Calculated properties

Tl4PbI6 in Pbam by r2SCAN+rVV10 => mean phonon frequency (Tl) 39 cm-1, mean phonon frequency (Pb) 59 cm-1, mean phonon frequency (I) 63 cm-1
CoZnTeO₆ in P3̄1c, trigonal by r2SCAN+U => mean phonon frequency (Zn) 145 cm-1, mean phonon frequency (Co) 344 cm-1, mean phonon frequency (Te) 241 cm-1, mean phonon frequency (O) 481 cm-1
TaRu3 in P-6m2 by r²SCAN => mean phonon frequency (Ta) 124 cm-1, mean phonon frequency (Ru) 178 cm-1
Ta₂BaF₁₂ in P1, triclinic by r²SCAN => mean phonon frequency (Ba) 90 cm-1, mean phonon frequency (Ta) 181 cm-1, mean phonon frequency (F) 315 cm-1
Zn₄MgSe₅ in P3m1, trigonal by r²SCAN => mean phonon frequency (Mg) 266 cm-1, mean phonon frequency (Zn) 144 cm-1, mean phonon frequency (Se) 153 cm-1
Ni₃Mo in Pmmn, orthorhombic by r²SCAN => mean phonon frequency (Mo) 189 cm-1, mean phonon frequency (Ni) 208 cm-1
CdMg₂O₃ in Cc, monoclinic by r²SCAN => mean phonon frequency (Mg) 355 cm-1, mean phonon frequency (Cd) 125 cm-1, mean phonon frequency (O) 433 cm-1
AlIn₇As₈ in F4̄3m, cubic by r2SCAN+rVV10 => mean phonon frequency (In) 122 cm-1, mean phonon frequency (Al) 277 cm-1, mean phonon frequency (As) 174 cm-1
GaInAsP in R3m, rhombohedral by r2SCAN+rVV10 => mean phonon frequency (In) 132 cm-1, mean phonon frequency (Ga) 162 cm-1, mean phonon frequency (As) 189 cm-1, mean phonon frequency (P) 280 cm-1
Ru₂Rb₃Cl₉ in P6₃/mmc, hexagonal by r2SCAN+rVV10 => mean phonon frequency (Rb) 68 cm-1, mean phonon frequency (Ru) 211 cm-1, mean phonon frequency (Cl) 189 cm-1
Sb₂TeSe₂ in R3m, rhombohedral by r2SCAN+rVV10 => mean phonon frequency (Sb) 93 cm-1, mean phonon frequency (Te) 97 cm-1, mean phonon frequency (Se) 112 cm-1
MoScCa₂O₆ in P2₁/c, monoclinic by r2SCAN+U => mean phonon frequency (Ca) 205 cm-1, mean phonon frequency (Sc) 291 cm-1, mean phonon frequency (Mo) 258 cm-1, mean phonon frequency (O) 406 cm-1